First-principles data

gaseous GeCl(OEt) (name: chloro(ethoxo)germanium) was studied in ωB97X-D3(BJ), where its Hirshfeld charge q(Ge) equals 0.39 e, its Hirshfeld charge q(Cl) equals -0.21 e and its ethoxide ligand charge (Hirshfeld) equals -0.18 e. Within ωB97X-D3(BJ), gaseous GeMe3(StBu)⁻ (doublet, anion of: (tert-butanethiolato)trimethylgermane) (remark: the ion is at best metastable) is found to have a Hirshfeld charge q(Ge) of 0.19 e, a lowest sum of Hirshfeld atomic charges over one CH3 ligand of -0.25 e, a most positive Hirshfeld charge of an individual coordinated methyl group of -0.21 e, a Hirshfeld charge on the tert-butanethiolato ligand of -0.52 e, an integrated spin density on the Ge atom (Hirshfeld partitioning) of 0.43 and a min. Hirshfeld spin on one Me ligand of 0.02. Within ωB97X-D3(BJ), gaseous GeMe(OMe)3⁺ (doublet, cation of: trimethoxy(methyl)germane) is found to have a Hirshfeld charge q(Ge) of 0.66 e, a Hirshfeld charge of the methyl ligand of 0.10 e, a minimum Hirshfeld charge of any OMe ligand of -0.07 e, a highest charge on one methoxido ligand from Hirshfeld population analysis of 0.37 e, an integrated spin density on the Ge atom (Hirshfeld partitioning) of 0.01 and a spin population on the CH₃ ligand from Hirshfeld analysis of 0.00. Within ωB97X-D3(BJ), gaseous GeMe2(tBu) (name: (tert-butyl)dimethylgermanium) is found to have a Hirshfeld charge q(Ge) of 0.27 e, a Hirshfeld charge q(CH3) of each methyl ligand of -0.10 e, a tBu group charge (Hirshfeld) of -0.08 e, an integrated spin density on the Ge atom (Hirshfeld partitioning) of 0.72, a Hirshfeld spin population on each methyl ligand of 0.08 and a Hirshfeld spin population on the tert-butyl ligand of 0.11. Within ωB97X-D3(BJ), gaseous GeMe3(NEtMe)⁺ (doublet, cation of: (ethylmethylamino)trimethylgermane) is found to have a Hirshfeld charge q(Ge) of 0.49 e, a Hirshfeld charge q(CH3) of each methyl ligand of 0.00 e, a Hirshfeld partial charge on the ethylmethylamino group of 0.51 e, an integrated spin density on the Ge atom (Hirshfeld partitioning) of 0.02, a Hirshfeld spin population on each methyl ligand of 0 and a Hirshfeld spin population on the NEtMe ligand of 0.94. Within ωB97X-D3(BJ), gaseous GeMe3(CF3)⁺ (doublet, cation of: trimethyl(trifluoromethyl)germane) is found to have a Hirshfeld charge q(Ge) of 0.55 e, a Hirshfeld charge q(CH3) of each methyl ligand of 0.05 e, a total Hirshfeld charge of the CF₃ fragment of 0.28 e, an integrated spin density on the Ge atom (Hirshfeld partitioning) of 0.14, a Hirshfeld spin population on each methyl ligand of 0.03 and a Hirshfeld-integrated spin density ρ_s on the trifluoromethyl group of 0.78. gaseous GeH(OH)⁻ (doublet, anion of: hydrido(hydroxo)germanium) was studied in ωB97X-D3(BJ), where its Hirshfeld charge q(Ge) equals -0.46 e, its Hirshfeld atomic charge of the terminal H on the Ge centre equals -0.20 e, its net Hirshfeld charge of the hydroxide ligand equals -0.35 e, its integrated spin density on the Ge atom (Hirshfeld partitioning) equals 0.88, its Hirshfeld spin density on the terminal H of the central Ge atom equals 0.04 and its spin population (Hirshfeld) of the hydroxido ligand equals 0.08. Within ωB97X-D3(BJ), gaseous GeH2FCl⁺ (doublet, cation of: chlorofluorogermane) is found to have a Hirshfeld charge q(Ge) of 0.67 e, a Hirshfeld atomic charge of each H of 0.04 e, a Hirshfeld charge q(F) of -0.17 e, a Hirshfeld charge q(Cl) of 0.41 e, an integrated spin density on the Ge atom (Hirshfeld partitioning) of 0.03 and a per-atom H Hirshfeld spin population of 0.02. Within ωB97X-D3(BJ), gaseous GeF⁺ (singlet, cation of: fluorogermylidyne radical) is found to have a Hirshfeld charge q(Ge) of 1.12 e and a Hirshfeld charge q(F) of -0.12 e. Within ωB97X-D3(BJ), gaseous Ge(iPr)Cl3⁻ (doublet, anion of: trichloro(isopropyl)germane) is found to have a Hirshfeld charge q(Ge) of 0.23 e, a Hirshfeld charge on the isopropyl group of -0.23 e, a least positive Hirshfeld partial charge among the chlorine atoms of -0.38 e, a maximum Cl partial atomic charge (Hirshfeld) of -0.27 e, an integrated spin density on the Ge atom (Hirshfeld partitioning) of 0.47 and a Hirshfeld spin population on the isopropyl ligand of 0.08. gaseous GeMe3(OSiH3)⁺ (doublet, cation of: trimethyl(siloxy)germane) was studied in ωB97X-D3(BJ), where its Hirshfeld charge q(Ge) equals 0.61 e, its lowest sum of Hirshfeld atomic charges over one CH3 ligand equals 0.08 e, its most positive Hirshfeld charge of an individual coordinated methyl group equals 0.30 e, its Hirshfeld charge on the siloxo ligand equals -0.07 e, its integrated spin density on the Ge atom (Hirshfeld partitioning) equals 0.14 and its min. Hirshfeld spin on one Me ligand equals 0.05. Within ωB97X-D3(BJ), gaseous Ge(OH)(Me-amd) (name: (N,N'-dimethylacetamidinato)(hydroxo)germanium) is found to have a Hirshfeld charge q(Ge) of 0.26 e, a net Hirshfeld charge of the hydroxide ligand of -0.23 e and a Hirshfeld charge on the N,N'-dimethylacetamidinato ligand of -0.03 e. Within ωB97X-D3(BJ), gaseous Ge(NHMe)4⁺ (doublet, cation of: tetrakis(methylamino)germane) is found to have a Hirshfeld charge q(Ge) of 0.60 e, a least positive Hirshfeld charge on one methylamido ligand of -0.01 e, a most positive Hirshfeld charge on one methylamido ligand of 0.41 e, an integrated spin density on the Ge atom (Hirshfeld partitioning) of 0.02, a lowest Hirshfeld spin population on one methylamido ligand of 0.00 and a highest Hirshfeld spin population on one methylamido ligand of 0.90. gaseous GeHEt2 (name: diethylhydridogermanium) was studied in ωB97X-D3(BJ), where its Hirshfeld charge q(Ge) equals 0.23 e, its Hirshfeld atomic charge of the terminal H on the Ge centre equals -0.08 e, its Hirshfeld group charge per CH2CH3 unit equals -0.07 e, its integrated spin density on the Ge atom (Hirshfeld partitioning) equals 0.76, its Hirshfeld spin density on the terminal H of the central Ge atom equals 0.05 and its Hirshfeld spin population on each ethyl ligand equals 0.1. gaseous Ge(SH)3 (name: tris(sulfanyl)germanium) was studied in ωB97X-D3(BJ), where its Hirshfeld charge q(Ge) equals 0.22 e, its net Hirshfeld charge of each SH group equals -0.07 e, its integrated spin density on the Ge atom (Hirshfeld partitioning) equals 0.54 and its Hirshfeld spin population on each sulfanyl ligand equals 0.15. gaseous GeF(OH)2⁻ (singlet, anion of: fluorodihydroxogermanium) was studied in ωB97X-D3(BJ), where its Hirshfeld charge q(Ge) equals 0.06 e, its Hirshfeld charge q(F) equals -0.38 e, its lowest Hirshfeld charge on a single hydroxo ligand equals -0.35 e and its maximum Hirshfeld group charge q(OH) of an individual hydroxo ligand equals -0.34 e. Within ωB97X-D3(BJ), gaseous GeCl(OH)⁺ (doublet, cation of: chloro(hydroxo)germanium) is found to have a Hirshfeld charge q(Ge) of 0.83 e, a Hirshfeld charge q(Cl) of 0.12 e, a net Hirshfeld charge of the hydroxide ligand of 0.05 e, an integrated spin density on the Ge atom (Hirshfeld partitioning) of 0.57, an integrated spin density on the Cl atom (Hirshfeld partitioning) of 0.22 and a spin population (Hirshfeld) of the hydroxido ligand of 0.21. gaseous GeH3 (name: germyl radical) was studied in ωB97X-D3(BJ), where its Hirshfeld charge q(Ge) equals 0.17 e, its Hirshfeld atomic charge of each H equals -0.06 e, its integrated spin density on the Ge atom (Hirshfeld partitioning) equals 0.85 and its per-atom H Hirshfeld spin population equals 0.05. Within ωB97X-D3(BJ), gaseous GeCl3(NSi2H6)⁻ (doublet, anion of: trichloro(disilylamino)germane) is found to have a Hirshfeld charge q(Ge) of 0.30 e, a least positive Hirshfeld partial charge among the chlorine atoms of -0.29 e, a maximum Cl partial atomic charge (Hirshfeld) of -0.25 e, a Hirshfeld charge on the disilylamido ligand of -0.45 e, an integrated spin density on the Ge atom (Hirshfeld partitioning) of 0.45 and a minimum Cl atomic spin population (Hirshfeld) of 0.08. gaseous GeFI3⁺ (doublet, cation of: fluorotriiodogermane) was studied in ωB97X-D3(BJ), where its Hirshfeld charge q(Ge) equals 0.40 e, its Hirshfeld charge q(F) equals -0.18 e, its least positive Hirshfeld partial charge among the iodine atoms equals 0.18 e, its maximum I partial atomic charge (Hirshfeld) equals 0.30 e, its integrated spin density on the Ge atom (Hirshfeld partitioning) equals 0.01 and its integrated spin density on the F atom (Hirshfeld partitioning) equals 0.00. gaseous GeBr2I2 (name: dibromodiiodogermane) was studied in ωB97X-D3(BJ), where its Hirshfeld charge q(Ge) equals 0.27 e, its Hirshfeld atomic charge of each Br equals -0.10 e and its Hirshfeld atomic charge of each I equals -0.04 e. gaseous GeMe(SiH3)⁺ (doublet, cation of: methyl(silyl)germanium) was studied in ωB97X-D3(BJ), where its Hirshfeld charge q(Ge) equals 0.59 e, its Hirshfeld charge of the methyl ligand equals 0.10 e, its Hirshfeld partial charge on the silyl ligand equals 0.30 e, its integrated spin density on the Ge atom (Hirshfeld partitioning) equals 0.69, its spin population on the CH₃ ligand from Hirshfeld analysis equals 0.11 and its silyl Hirshfeld spin population equals 0.21. gaseous Ge(SH)4⁻ (doublet, anion of: tetrakis(sulfanyl)germane) was studied in ωB97X-D3(BJ), where its Hirshfeld charge q(Ge) equals 0.11 e, its least positive Hirshfeld charge on one sulfanyl ligand equals -0.31 e, its most positive Hirshfeld charge on one sulfanyl ligand equals -0.24 e, its integrated spin density on the Ge atom (Hirshfeld partitioning) equals 0.37, its lowest Hirshfeld spin population on one sulfanyl ligand equals 0.05 and its highest Hirshfeld spin population on one sulfanyl ligand equals 0.26. Within ωB97X-D3(BJ), gaseous GeCl2(NEt2) (name: dichloro(diethylamido)germanium) is found to have a Hirshfeld charge q(Ge) of 0.34 e, a Hirshfeld atomic charge of each Cl of -0.17 e, a q_Hirshfeld(NEt2) of 0.00 e, an integrated spin density on the Ge atom (Hirshfeld partitioning) of 0.50, a per-atom Cl Hirshfeld spin population of 0.11 and a Hirshfeld α − β electron population on the N(CH₂CH₃)₂ ligand of 0.27.